compound	case	theory	remark	result
NH2* on Al/Cu-terminated η2-CuAl(001) (b < c < a)	cell cross-section 1.23 nm^2	optB88-vdW//rev-vdW-DF2	not checked against measurements; the surface itself rearranges	mean formation energy per adsorbate (4.1 per nm², against NH3(g) and H2(g)) -1.09 eV; mean formation energy per adsorbate (5.7 per nm², against NH3(g) and H2(g)) -1.02 eV; mean formation energy per adsorbate (8.1 per nm², against NH3(g) and H2(g)) -0.92 eV
an adlayer of Cp on Ir(100)	1.19 nm² cell	optB88-vdW//rev-vdW-DF2	not checked against measurements; a forced packing, past saturation	mean formation energy per adsorbate (4.2 per nm², against CH4(g) and H2(g)) 4.37 eV
an adlayer of N(CH3)2 on Al-terminated D023-ZrAl3(110)	1.47 nm² cell	r2SCAN+rVV10//rev-vdW-DF2	not checked against measurements; the surface itself rearranges; may be far too high, as forms that rebuild the surface were set aside	mean formation energy per adsorbate (6.8 per nm², against CH4(g), NH3(g) and H2(g)) 1.92 eV